HSE06 on r2SCAN geometries run on amorphous ternary oxide containing indium and zinc in a mole ratio of 2 to 1, In atom (neighbours O at 2.06, 2.12, 2.20 and 2.21 Å; H at 1.79 Å; nearest metal Zn at 3.25 Å; 1.79 Å from the defect) at an O vacancy holding one H (charge +1; as H on metal; the missing O was bonded to 4 In; nearest metals In at 2.1 Å, In at 2.2 Å, In at 2.4 Å, In at 2.8 Å and Zn at 3.7 Å) (remark: such values missed their lab check, which had only other elements; a learned potential made the glass; the structure isn't a minimum in HSE06) finished: C_Q(¹¹⁵In) = -246 MHz, electric-field-gradient (EFG) asymmetry η = 0.13
r2SCAN with semicore states run on amorphous ternary oxide containing indium and gallium in a mole ratio of 2 to 1, In atom (bonded to 5 O at 2.08 to 2.27 Å), defect-free quenched configuration #3 (remark: such values missed their lab check, which had only other elements; a learned potential made the glass) finished: C_Q(¹¹⁵In) = 377 MHz
r2SCAN meta-GGA run on amorphous ternary oxide containing indium and gallium in a mole ratio of 1 to 1, In atom (bonded to 6 O; 2.92 Å from the defect) at interstitial H (charge +1; as a hydroxyl; nearest metals Ga at 2.4 Å, Ga at 2.7 Å, In at 2.8 Å, In at 2.8 Å and In at 2.8 Å) (remark: such values missed their lab check, which had only other elements; a learned potential made the glass) finished: C_Q(¹¹⁵In) = 255 MHz, electric-field-gradient (EFG) asymmetry η = 0.76
LAK on r2SCAN geometries run on amorphous ternary oxide containing indium and zinc in a mole ratio of 5 to 1, In atom (bonded to 6 O at 2.15 to 2.28 Å), defect-free quenched configuration #4 (remark: such values missed their lab check, which had only other elements; a learned potential made the glass) finished: C_Q(¹¹⁵In) = -70 MHz